First-principles data

Crystal; Space group; Theory; Remark; Result
Na2Si2O5; Pbcn; r²SCAN; -; "highest phonon frequency 1245 cm-1; mean phonon frequency 458 cm-1; Debye temperature of the mean phonon frequency 878 K; widest phonon gap 177 cm-1; zero point energy 85.2 meV/atom; isochoric specific heat at 298 K 0.841 J/(g K)"
In2Ag5Cl12; C2/m; r2SCAN+rVV10; may be too low, without LO-TO splitting; highest phonon frequency 292 cm-1
rhombohedral Sb2Se3; -; r2SCAN+rVV10; may be too low, without LO-TO splitting; highest phonon frequency 211 cm-1
ErTaO4; P2/c; r²SCAN; -; "highest phonon frequency 834 cm-1; highest longitudinal phonon frequency at gamma 834 cm-1; mean phonon frequency 364 cm-1; Debye temperature of the mean phonon frequency 699 K; widest phonon gap 0 cm-1; zero point energy 67.7 meV/atom"
L12 FePd3; Pm-3m; r²SCAN; -; "highest phonon frequency 256 cm-1; mean phonon frequency 148 cm-1; Debye temperature of the mean phonon frequency 284 K; widest phonon gap 0 cm-1; zero point energy 27.5 meV/atom; isochoric specific heat at 298 K 0.254 J/(g K)"
Sr2In2O5; C2/m; r²SCAN; -; "highest phonon frequency 606 cm-1; highest longitudinal phonon frequency at gamma 606 cm-1; mean phonon frequency 274 cm-1; Debye temperature of the mean phonon frequency 527 K; widest phonon gap 0 cm-1; zero point energy 51.0 meV/atom"
Al2SrSi2O8; P-3c1; r²SCAN; -; "highest phonon frequency 1270 cm-1; mean phonon frequency 493 cm-1; Debye temperature of the mean phonon frequency 945 K; widest phonon gap 100 cm-1; zero point energy 91.6 meV/atom; isochoric specific heat at 298 K 0.640 J/(g K)"
PdZnMgO4; Imma; r²SCAN; -; "highest phonon frequency 687 cm-1; highest longitudinal phonon frequency at gamma 687 cm-1; mean phonon frequency 390 cm-1; Debye temperature of the mean phonon frequency 748 K; widest phonon gap 0 cm-1; zero point energy 72.5 meV/atom"
Cr2Ta; Fd-3m; r²SCAN; -; "highest phonon frequency 416 cm-1; mean phonon frequency 211 cm-1; Debye temperature of the mean phonon frequency 404 K; widest phonon gap 9 cm-1; zero point energy 39.2 meV/atom; isochoric specific heat at 298 K 0.239 J/(g K)"
Zr8C5N3; R-3m; r²SCAN; -; "highest phonon frequency 658 cm-1; mean phonon frequency 358 cm-1; Debye temperature of the mean phonon frequency 686 K; widest phonon gap 93 cm-1; zero point energy 66.5 meV/atom; isochoric specific heat at 298 K 0.368 J/(g K)"
Ni2MnSnO6; R3; r2SCAN+U; -; "highest phonon frequency 704 cm-1; highest longitudinal phonon frequency at gamma 693 cm-1; mean phonon frequency 379 cm-1; Debye temperature of the mean phonon frequency 727 K; widest phonon gap 16 cm-1; zero point energy 70.5 meV/atom"
GeP; R-3m; r2SCAN+rVV10; may be too low, without LO-TO splitting; highest phonon frequency 397 cm-1
Ni(SCN)2; C2/m; r2SCAN+rVV10; -; "highest phonon frequency 2221 cm-1; highest longitudinal phonon frequency at gamma 2221 cm-1; mean phonon frequency 491 cm-1; Debye temperature of the mean phonon frequency 942 K; widest phonon gap 1366 cm-1; zero point energy 91.3 meV/atom"
MoSrF7; P21; r2SCAN+U; -; "highest phonon frequency 676 cm-1; highest longitudinal phonon frequency at gamma 676 cm-1; mean phonon frequency 288 cm-1; Debye temperature of the mean phonon frequency 552 K; widest phonon gap 25 cm-1; zero point energy 53.5 meV/atom"
Na2TeBr6; R-3; r2SCAN+rVV10; -; "highest phonon frequency 232 cm-1; highest longitudinal phonon frequency at gamma 232 cm-1; mean phonon frequency 111 cm-1; Debye temperature of the mean phonon frequency 212 K; widest phonon gap 20 cm-1; zero point energy 20.6 meV/atom"
VCrMnSe4; Cm; r²SCAN; -; "highest phonon frequency 266 cm-1; mean phonon frequency 158 cm-1; Debye temperature of the mean phonon frequency 303 K; widest phonon gap 0 cm-1; zero point energy 29.4 meV/atom; isochoric specific heat at 298 K 0.349 J/(g K)"